Formula	Space group	Case	Functional	Remark	Substitution energy [eV]
Fr2LiYAt6	I4/mmm, #139	tellurium-for-astatine substitution, 1 in 18	HSE06	doubtful	2.07
Ge3N4	I41/amd, #141	niobium-for-germanium substitution (4-fold site), 1 in 12	PBEsol	-	-0.44
Mo4GaGeC2	P-6m2, #187	silicon-for-germanium substitution, 1 in 4	r2SCAN+SOC	doubtful: it includes the strain energy of another functional's geometry	-0.21
Al3B5P5As3	P3m1, #156	sulfur-for-phosphorus substitution (site 1 of 5), 1 in 15	HSE06	doubtful: the cells may differ in a second way, such as a distortion that only some of them made, so their differences needn't come from the stated change	1.44
Ti2CSb	R-3m, #166	nitrogen-for-carbon substitution, 1 in 7	HSE06	-	-1.31
Sr2RuPt3Ge4	P-4m2, #115	gold-for-platinum substitution (4-fold site), 1 in 9	r2SCAN	-	1.26
Mn3N2	I4/mmm, #139	beryllium-for-manganese substitution (5-fold site), 1 in 24	r2SCAN	doubtful: it includes the strain energy of another functional's geometry	0.46
La3Y2Se6	C2/m, #12	tellurium-for-selenium substitution (next to 3 Y), 1 in 18	r2SCAN+D3(BJ)	-	0.87
ScTiIr	P31m, #157	manganese-for-titanium substitution, 1 in 9	HSE06	doubtful	0.32
rhombohedral Bi2Se3	-	platinum-for-bismuth substitution, 1 in 14	PET-OMat-S (machine-learned potential)	doubtful: it includes the strain energy of another functional's geometry	1.13
CuHgF5	C2/m	Ag substituting for Hg, 1 in 4	r2SCAN	-	0.76
KLiCu2Br4	I222, #23	zinc-for-lithium substitution, 1 in 4	PBEsol	-	3.44
YGa3	Pm-3m, #221	lanthanum-for-yttrium substitution, 1 in 8	LDA	doubtful: it includes the strain energy of another functional's geometry	0.57
SrMg2CrN4	Pmn21, #31	oxygen-for-nitrogen substitution (site 1 of 3), 1 in 16	r2SCAN	-	-2.85
CaCo4P2	P42/mnm, #136	yttrium-for-calcium substitution, 1 in 4	r2SCAN+SOC	doubtful: it includes the strain energy of another functional's geometry	-1.06
GeS2	Fdd2, #43	indium-for-germanium substitution (site 1 of 2), 1 in 12	LDA	doubtful: it includes the strain energy of another functional's geometry	0.49